Crystal & Case & Functional & Remark & Mean bond length ⟨r⟩ of the stretching bonds [Å] \\
\hline
hydroxylated α-cristobalite SiO$_{2}$(101) (single silanols, 4.9 OH/nm²) & band of the O-H stretch of hydrogen-bonded OH bonded to Si (the higher in wavenumber of 2 such; one mode per cell) at the reacting site after the step O-Hf(C5H5)(NMe2)2* → O-HfH(C5H5)(NMe2)* + MeN=CH2 (earlier: HfCp(NMe2)3 binds at O-H and loses NMe2 as HNMe2), 1.6 nm² per periodic cell & rev-vdW-DF2 & the product may have lower forms & 0.985 \\